GeNi3PtSi3 (space group Pm, monoclinic), under biaxial strain of +0.5% in the (001) plane
functional: PBEsol
mean atomic volume: 13.0 Å³/atom

GaInPSb (space group R3m, rhombohedral)
functional: r2SCAN
remark: doubtful: it includes the strain energy of another functional's geometry
ΔH_f: -0.31 eV atom⁻¹

Ag2Au2PdSb (space group P-4m2, tetragonal), [110]–[001] shear strain: +1.5%
functional: LDA
electronic DOS in a window of about ±0.2 eV centered on the Fermi energy: 0.417 states/eV per atom
elastic strain energy: 0.306 meV atom⁻¹
stress in shear: 0.356 GPa

NbO5Ta (space group Pm, monoclinic), under biaxial strain of +1.2% in the (010) plane
functional: PBE
remark: doubtful
average electron effective mass: 0.78 m₀